With HSE06, we obtain for the (100) surface of Co3Ni in I4/mmm (3.5 Å film) (remark: doubtful: it includes the strain energy of another functional's geometry) a surface energy γ of 1.86 J m⁻².

With WC, we obtain for the (0001) surface of NiCu2 in P-3m1 (6.1 Å film) (remark: doubtful: it includes the strain energy of another functional's geometry) a surface energy γ of 1.72 J m⁻².

Calculations on Hg3Zn2Te5(100) surface in C2 (film thickness 10.0 Å) with PBEsol yield an EA of 4.02 eV.

Calculations on a v_B^{0} center in uranium borocarbide (UBC) in Cmcm (24-atom supercell, elemental reference states) with r2SCAN yield an energy of formation of 2.92 eV.

Calculations on Pt6Ni5P in Immm with HSE06 yield a magnetic moment of 0.58 Bohr magnetons per atom.

With HSE06, we obtain for Pt4PdZn5(110) surface in P4/mmm (film thickness 4.0 Å) (remark: doubtful: it includes the strain energy of another functional's geometry) a surface energy γ of 1.62 J m⁻².

With LDA, we obtain for the (110) surface of Mg4GaSn5 in P4/mmm (4.7 Å film) (remark: doubtful: it includes the strain energy of another functional's geometry) a surface energy γ of 0.60 J m⁻².

Calculations on Ga substituting for Zn (site 1 of 3) in Cd2HgZn3S6 in P3m1 (1 in 12) with r²SCAN+D3(BJ)-ATM (remark: doubtful: the moment doesn't fit the electron count, so bands are partly filled on this k-mesh) yield a net μ_spin per cell of 0.556 Bohr magnetons and a largest on-site spin moment of 0.105 Bohr magnetons.

With LDA, we obtain for YAlN2 in Pna21 a harmonic average of the effective mass of holes over crystal directions of 1.052 mₑ.

With r2SCAN, we obtain for a Si_Sb center (next to 2 Au and 3 Se) in AuSb3Se3 in P21/m (on 1 of 12 sublattice sites) a lattice parameter a of 8.094 angstrom, a b lattice parameter of 3.961 angstrom, a c lattice constant of 11.48 angstrom, a mean distance between the dopant and its 5 nearest neighbours of 2.520 angstrom and a per-atom volume change ΔV/V_0 of -1.224 %.

With PBEsol, we obtain for Sr2IrAuIn4 in Amm2 a near-Fermi-level density of states (DOS, window half-width ≈ 0.4 eV) of 0.471 states/eV per atom.

With r2SCAN, we obtain for BaAuSn(11-20) surface in P-6m2 (film thickness 9.8 Å) a workfunction of 3.41 eV.

With PBEsol, we obtain for a v_C^{0} center (next to 2 Nb, 3 Ta and 1 Ti) in Ta3Nb2TiC6 in P-1 (24-atom supercell, elemental reference states) an energy of formation of 0.49 eV.

Calculations on a Mg_Ca center (site 2 of 2) in two-layer pseudowollastonite (calcium metasilicate) (on 1 of 6 sublattice sites) with HSE06 yield a substitution energy E_sub of 1.80 eV.

Calculations on ScAlN2(110) surface in P4/nmm (film thickness 10.8 Å) with r²SCAN+rVV10 yield an IP of 3.89 eV.

Calculations on Ag2Cu3Al8(110) surface in Cmmm (film thickness 20.5 Å) with r2SCAN yield a surface energy γ of 1.13 J m⁻².

Calculations on Zn3Al2Zr3N8 in Cm with HSE03 yield a theoretical largest energy gap near the Fermi level of 2.589 eV and a theoretical electronic gap between occupied and empty levels of 2.589 eV.

Calculations on PdNiSn4 in P4/mmm with PBEsol yield a near-Fermi-level density of states (DOS, window half-width ≈ 0.4 eV) of 0.421 states/eV per atom.

With r²SCAN+rVV10, we obtain for MgAg2Cu(100) surface in I-4m2 (film thickness 9.8 Å) a near-Fermi-level density of states (DOS, window half-width ≈ 0.2 eV) of 0.345 states/eV per atom.

Calculations on a v_Pd^{0} center in Sc4CoPd2Zn in R-3m (32-atom supercell, elemental reference states) with SevenNet-0 (machine-learned potential) yield an energy of formation of 1.90 eV.

With vdW-DF3-opt1, we obtain for rhombohedral graphite (carbon) a theoretical electronic gap between occupied and empty levels of 0.000 eV.

With r2SCAN, we obtain for an Al_Hg center in Mg2CdHgSe4 in P1 (on 1 of 4 sublattice sites) a lattice parameter a of 4.314 angstrom, a b lattice parameter of 7.342 angstrom, a c lattice constant of 7.404 angstrom, a mean distance between the dopant and its 4 nearest neighbours of 2.421 angstrom and a per-atom volume change ΔV/V_0 of -0.404 %.

With PBEsol, we obtain for FeCo2Ni2 in Cm a lattice parameter a of 4.244 angstrom, a b lattice parameter of 2.450 angstrom, a c lattice constant of 10.22 angstrom, a calculated density of 9.182 g cm⁻³, a ⟨d_NN⟩ of 2.450 angstrom and an average nearest-neighbor distance around Ni (CN = 12) of 2.457 angstrom.

With HSE06, we obtain for LaRhGe2(001) surface in Cmcm (film thickness 4.3 Å) a near-Fermi-level density of states (DOS, window half-width ≈ 0.2 eV) of 0.659 states/eV per atom.